According to r2SCAN, Ba3Pt2O9 (R-3c, rhombohedral) (at 600 K) has a cubic anharmonic force as a percentage of the harmonic force at classical thermal displacements of 24, a four-phonon share of heat-carrying phonon scattering in per cent of 16 and a percentage of κ_lat carried by phonon coherences of 20.
At the r2SCAN level, AgCuGa2Se4 (I-4, tetragonal) (at 300 K) shows a cubic anharmonic force as a percentage of the harmonic force at classical thermal displacements of 22, a four-phonon share of heat-carrying phonon scattering in per cent of 21 and a percentage of κ_lat carried by phonon coherences of 5.
At the r2SCAN+rVV10 level, Sr2Bi2O2Te3 (C2/m) (at 300 K) shows a cubic anharmonic force as a percentage of the harmonic force at classical thermal displacements of 20, a four-phonon share of heat-carrying phonon scattering in per cent of 11 and a percentage of κ_lat carried by phonon coherences of 7.
According to r2SCAN+U, beta-manganese dioxide (P4_2/mnm, tetragonal) (at 300 K) has a cubic anharmonic force as a percentage of the harmonic force at classical thermal displacements of 12, a four-phonon share of heat-carrying phonon scattering in per cent of 3 and a percentage of κ_lat carried by phonon coherences of 0.00.
According to r2SCAN, AuRhO2 (P6_3/mmc, hexagonal) (at 300 K) has a cubic anharmonic force as a percentage of the harmonic force at classical thermal displacements of 14, a four-phonon share of heat-carrying phonon scattering in per cent of 11 and a percentage of κ_lat carried by phonon coherences of 0.00.
According to r2SCAN+U, CrSnAsO6 (P4_2nm, tetragonal) (at 600 K) has a cubic anharmonic force as a percentage of the harmonic force at classical thermal displacements of 16, a four-phonon share of heat-carrying phonon scattering in per cent of 6 and a percentage of κ_lat carried by phonon coherences of 5.
According to r2SCAN, LiMnAs (P4/nmm, tetragonal) (at 300 K) has a cubic anharmonic force as a percentage of the harmonic force at classical thermal displacements of 23, a four-phonon share of heat-carrying phonon scattering in per cent of 8 and a percentage of κ_lat carried by phonon coherences of 1.
According to r2SCAN, H-type La2Si2O7 (P-1) (at 600 K) has a cubic anharmonic force as a percentage of the harmonic force at classical thermal displacements of 19, a four-phonon share of heat-carrying phonon scattering in per cent of 14 and a percentage of κ_lat carried by phonon coherences of 43.
At the r2SCAN+rVV10 level, diindium pentatelluride (In2Te5) (I4/m, tetragonal) (at 300 K) shows a cubic anharmonic force as a percentage of the harmonic force at classical thermal displacements of 20, a four-phonon share of heat-carrying phonon scattering in per cent of 12 and a percentage of κ_lat carried by phonon coherences of 2.
According to r2SCAN, double perovskite Ca2ScSbO6 (at 300 K) has a cubic anharmonic force as a percentage of the harmonic force at classical thermal displacements of 15, a four-phonon share of heat-carrying phonon scattering in per cent of 9 and a percentage of κ_lat carried by phonon coherences of 8.
At the r2SCAN level, Na4Ga3Ge3O12Br sodalite (at 300 K) shows a cubic anharmonic force as a percentage of the harmonic force at classical thermal displacements of 17, a four-phonon share of heat-carrying phonon scattering in per cent of 14 and a percentage of κ_lat carried by phonon coherences of 13.
At the r2SCAN level, Zn3WN4 (Pmn21) (at 600 K) shows a cubic anharmonic force as a percentage of the harmonic force at classical thermal displacements of 22, a four-phonon share of heat-carrying phonon scattering in per cent of 17 and a percentage of κ_lat carried by phonon coherences of 2.
At the r2SCAN+rVV10 level, Hg2Ge2As3P (C2, monoclinic) (at 300 K) shows a cubic anharmonic force as a percentage of the harmonic force at classical thermal displacements of 19, a four-phonon share of heat-carrying phonon scattering in per cent of 28 and a percentage of κ_lat carried by phonon coherences of 5.
According to r2SCAN+rVV10, In2TeSe2 (C2/m, monoclinic) (at 300 K) has a cubic anharmonic force as a percentage of the harmonic force at classical thermal displacements of 21, a four-phonon share of heat-carrying phonon scattering in per cent of 17 and a percentage of κ_lat carried by phonon coherences of 10.
According to r2SCAN, chalcopyrite copper aluminum disulfide (at 300 K) has a cubic anharmonic force as a percentage of the harmonic force at classical thermal displacements of 20, a four-phonon share of heat-carrying phonon scattering in per cent of 15 and a percentage of κ_lat carried by phonon coherences of 2.
According to r2SCAN+U, iron oxyfluoride (FeOF) (Pnma, orthorhombic) (at 300 K) has a cubic anharmonic force as a percentage of the harmonic force at classical thermal displacements of 17, a four-phonon share of heat-carrying phonon scattering in per cent of 8 and a percentage of κ_lat carried by phonon coherences of 6.
According to r2SCAN, Ti3P-type Ta3Si (at 600 K) has a cubic anharmonic force as a percentage of the harmonic force at classical thermal displacements of 15, a four-phonon share of heat-carrying phonon scattering in per cent of 10 and a percentage of κ_lat carried by phonon coherences of 3.
At the r2SCAN+U level, GaVF6 (R-3, rhombohedral) (at 600 K) shows a cubic anharmonic force as a percentage of the harmonic force at classical thermal displacements of 26, a four-phonon share of heat-carrying phonon scattering in per cent of 14 and a percentage of κ_lat carried by phonon coherences of 14.
According to r2SCAN, MgBeSe2 (I-42d) (at 300 K) has a cubic anharmonic force as a percentage of the harmonic force at classical thermal displacements of 19, a four-phonon share of heat-carrying phonon scattering in per cent of 7 and a percentage of κ_lat carried by phonon coherences of 1.
At the r2SCAN level, Zn5SeS4 (P3m1) (at 600 K) shows a cubic anharmonic force as a percentage of the harmonic force at classical thermal displacements of 29 and a four-phonon share of heat-carrying phonon scattering in per cent of 23.
At the r2SCAN level, KCr3Se3 (P6_3/m, hexagonal) (at 600 K) shows a cubic anharmonic force as a percentage of the harmonic force at classical thermal displacements of 30, a four-phonon share of heat-carrying phonon scattering in per cent of 25 and a percentage of κ_lat carried by phonon coherences of 13.
At the r2SCAN level, Tb3FeAlS7 (P6_3, hexagonal) (at 300 K) shows a cubic anharmonic force as a percentage of the harmonic force at classical thermal displacements of 18, a four-phonon share of heat-carrying phonon scattering in per cent of 23 and a percentage of κ_lat carried by phonon coherences of 41.
At the r2SCAN level, BaYAgS3 (Cmcm, orthorhombic) (at 600 K) shows a cubic anharmonic force as a percentage of the harmonic force at classical thermal displacements of 29, a four-phonon share of heat-carrying phonon scattering in per cent of 21 and a percentage of κ_lat carried by phonon coherences of 17.
According to r2SCAN, Ba3Rh2O9 (R-3c, rhombohedral) (at 300 K) has a cubic anharmonic force as a percentage of the harmonic force at classical thermal displacements of 17, a four-phonon share of heat-carrying phonon scattering in per cent of 10 and a percentage of κ_lat carried by phonon coherences of 10.
According to r2SCAN, NbP2S8 (P-4n2, tetragonal) (at 300 K) has a cubic anharmonic force as a percentage of the harmonic force at classical thermal displacements of 16, a four-phonon share of heat-carrying phonon scattering in per cent of 12 and a percentage of κ_lat carried by phonon coherences of 13.
At the r2SCAN level, neodymium oxyhydride (NdHO) (P4/nmm, tetragonal) (at 600 K) shows a cubic anharmonic force as a percentage of the harmonic force at classical thermal displacements of 25, a four-phonon share of heat-carrying phonon scattering in per cent of 7 and a percentage of κ_lat carried by phonon coherences of 10.
At the r2SCAN+rVV10 level, Cs3Ca2MgCl9 (P-3m1, trigonal) (at 300 K) shows a cubic anharmonic force as a percentage of the harmonic force at classical thermal displacements of 24, a four-phonon share of heat-carrying phonon scattering in per cent of 19 and a percentage of κ_lat carried by phonon coherences of 33.
According to r2SCAN+rVV10, SiS (Cmc21) (at 300 K) has a cubic anharmonic force as a percentage of the harmonic force at classical thermal displacements of 15, a four-phonon share of heat-carrying phonon scattering in per cent of 22 and a percentage of κ_lat carried by phonon coherences of 1.
At the r2SCAN level, SrSi2O5 (Cmce, orthorhombic) (at 600 K) shows a cubic anharmonic force as a percentage of the harmonic force at classical thermal displacements of 16, a four-phonon share of heat-carrying phonon scattering in per cent of 10 and a percentage of κ_lat carried by phonon coherences of 22.
According to r2SCAN+U, MgMnInO4 (P4_122, tetragonal) (at 300 K) has a cubic anharmonic force as a percentage of the harmonic force at classical thermal displacements of 16, a four-phonon share of heat-carrying phonon scattering in per cent of 3 and a percentage of κ_lat carried by phonon coherences of 5.
At the r2SCAN level, LaCrSe3 (Pnma) (at 300 K) shows a cubic anharmonic force as a percentage of the harmonic force at classical thermal displacements of 16, a four-phonon share of heat-carrying phonon scattering in per cent of 7 and a percentage of κ_lat carried by phonon coherences of 6.
According to r2SCAN, Y3(BO3)S3 (P-1, triclinic) (at 300 K) has a cubic anharmonic force as a percentage of the harmonic force at classical thermal displacements of 14, a four-phonon share of heat-carrying phonon scattering in per cent of 6 and a percentage of κ_lat carried by phonon coherences of 11.